DFT results

## Al₄SnGeSi₂O₁₄ (space group #8)
r²SCAN results
remark: doubtful
harmonic mean of the directional hole effective masses: 2.529 m_e

## Ta₂Nb₂C₃ (space group #160), (112̄0) slab, 7.8-Å-thick slab
PBEsol results
surface formation energy: 3.63 J m⁻²

## TiRhCoAl (space group #99), (110) slab, 4.2-Å-thick slab
PBE results
remark: doubtful: it includes the strain energy of another functional's geometry
surface formation energy: 1.77 J m⁻²

## TaMo (space group #221)
EAM (force field) results
mixing energy relative to Mo and Ta in the Im3̄m structure: -82.66 meV/atom

## Na₂AgSb (space group #63)
HSEsol results
calculated largest gap near EF: 1.084 eV
calculated E_LUMO − E_HOMO: 1.084 eV

## BiSb₅Se₂Te₇ (space group #8)
SevenNet-l3i5+D3(BJ) (machine-learned potential) results
lowest Γ-point phonon frequency excluding acoustic modes (imaginary reported as negative): 35.73 cm-1

## Sn₄S₅TeSe₂ (space group #6)
r2SCAN+rVV10 results
calculated energy band gap: 0.00 eV

## CdGa2SnO6 (space group P-3m1), neutral Ga vacancy, 30-atom cell
PBEsol results
total spin moment ms of the cell: 2.999 μ_B
largest on-site spin moment: 0.702 μ_B

## NbTi₇Si₈ (space group #47)
PBE results
density of states N(E) averaged over approximately EF ± 0.4 eV: 0.625 states/eV per atom

## rocksalt aluminum nitride, (001) slab, 4.0-Å-thick slab
PBEsol results
⟨dNN⟩: 2.025 Å
slab thickness between the outermost nuclei: 2.119 Å
shortest interatomic contact: 2.025 Å

## MgCd₂HgSe₄ (space group #8), (010) slab, 6.4-Å-thick slab
PET-MAD-S 1.6 (machine-learned potential) results
surface formation energy: 0.40 J m⁻²

## RbKS₃ (space group #36)
PBEsol results
mean clamped-ion dielectric constant: 4.212
orientationally averaged refractive index in the long-wavelength limit: 2.052